Simulation summary

Within r2SCAN meta-GGA, LuNi3Ga2 intermetallic (P6/mmm, no. 191) is found to have a density of 9.54 g/cm³, an energy above competing phases of 16 meV/atom, a cohesive energy of 4.54 eV/atom and a states at Fermi level of 0.47 per eV per atom.
Within r2SCAN+U, Bi2CoFeO6 (bismuth cobalt iron oxide) (P2/c, no. 13) is found to have a calculated least direct gap of 1.16 eV.
Within r2SCAN meta-GGA, Co5Ga3 intermetallic (Immm, no. 71) is found to have a volume of 11.6 Å³ per atom.
Within DFT (PBE), LaMgNi (Pnma) is found to have a bulk modulus of 52 GPa.
Within r2SCAN+rVV10, GdThO2N (P-3m1) is found to have an energy of formation of -3.20 eV per atom.
Cr1 La3 N3 Sb1 (P63/m, no. 176) was studied in r2SCAN+rVV10, where its volume equals 20.5 Å³ per atom.
Zr5Sn3O (zirconium tin oxide) (P63/mcm, no. 193) was studied in r2SCAN meta-GGA, where its net moment equals 0.00 μB per atom.
RbBF4 (rubidium tetrafluoroborate) (I-42m, no. 121) was studied in DD-r2SCANH with spin-orbit coupling, where its calculated band gap equals 14.73 eV.